Calculated properties

r2SCAN+rVV10 gives a vacuum-separated HfO2 (110) slab containing 5 cation planes and constructed from the cubic structure (space group Fm-3m) (both faces clean, not allowed to lower its symmetry) (remark: not checked against measurements; keeps its phase only while its symmetry is held) a vertical distance from cation layer 1 to cation layer 2, counted from the surface and averaged over the upper and lower faces of 1.440 Å and a vertical distance from cation layer 2 to cation layer 3, counted from the surface and averaged over the upper and lower faces of 1.917 Å. r2SCAN+rVV10 gives a free-standing (100) film of 6 cation layers cut from polar orthorhombic (Pca21) Hf0.5Zr0.5O2 (polar axis c, Hf and Zr in alternate planes, with 1 × (O added as a peroxide) on each face per 26 Å² cell) (remark: not checked against measurements) a cation sublattice layer spacing L1–L2 (L1 at the positive face of the polarization P) of 2.626 Å, a cation sublattice layer spacing L2–L3 (L1 at the positive face of the polarization P) of 2.643 Å, a cation sublattice layer spacing L3–L4 (L1 at the positive face of the polarization P) of 2.636 Å, a cation sublattice layer spacing L4–L5 (L1 at the positive face of the polarization P) of 2.643 Å and a cation sublattice layer spacing L5–L6 (L1 at the positive face of the polarization P) of 2.639 Å. r2SCAN+rVV10 predicts that a free-standing (001) film of 4 cation layers cut from tetragonal (P42/nmc) ZrO2 (indexed on a 3.6 × 3.6 × 5.2 Å cell, in-plane lattice relaxed, with areas as cut, bare) (remark: not checked against measurements; the film left that phase as it relaxed, and what it became depends on the search) has a vertical distance from cation layer 1 to cation layer 2, counted from the surface and averaged over the upper and lower faces of 2.470 Å and a vertical distance from cation layer 2 to cation layer 3, counted from the surface and averaged over the upper and lower faces of 2.784 Å.